Si-site Ag at the Σ11 symmetric tilt grain boundary with (113) boundary plane and [1$\bar{1}$0] tilt axis in fluorite CoSi$_{2}$, area per solute atom of 0.94 nm² | DFT (r2SCAN) (remark: not checked against measurements; the host has moments that may be an artifact; the fracture surfaces are metastable) | Rice-Wang change in work of separation per solute atom, solute at its most stable site on either fracture surface (negative if embrittling) -0.85 eV | change in work of separation per unit area (solute at its most stable site on either fracture surface) -0.15 J/m2 | free surface segregation energy E$_{seg}$ (bulk CoSi$_{2}$ substitutional reference, solute in its lowest-energy site on either fracture surface, exothermic negative) -2.38 eV
interstitial O at the Σ5 (310)[001] symmetric tilt grain boundary in CsCl-type NiAl, one solute atom per 0.78 nm² | DFT (r2SCAN) (remark: not checked against measurements; the host has moments that may be an artifact) | Rice-Wang ΔW$_{sep}$ per solute, no solute migration to a better surface site after cleavage (< 0 embrittling) -0.07 eV | Δ(2γ_int), solute left at its as-cleaved site -0.01 J/m2 | interstitial-solute surface segregation energy, bulk NiAl reference, as-cleaved solute position (negative for favorable segregation) -2.17 eV
Bi segregated at the Σ3 (111)[1$\bar{1}$0] symmetric tilt grain boundary in fcc Cu, area per solute atom of 0.66 nm² | DFT (r2SCAN) (remark: only its sign was checked against measurements) | Rice-Wang change in work of separation per solute atom, solute at its most stable site on either fracture surface (negative if embrittling) -2.82 eV | change in work of separation per unit area (solute at its most stable site on either fracture surface) -0.68 J/m2
Cl at the coherent Rh(111)/Ru(0001) interface, 1 solute per 0.75 nm², 1:1 surface unit cell match, twist angle 0°, Ru strain -0.6% and -0.6% | DFT (r2SCAN) (remark: this method missed its lab check; an idealized interface, with no sites tried inside the Ru; the host has moments that may be an artifact; the conductor would break within itself first) | Rice-Wang ΔW$_{sep}$ per solute, solute retained on the cleaved Rh surface (< 0 embrittling) -4.84 eV | work of separation with solute minus that without, per area (solute on the Rh side of the fracture) -1.03 J/m2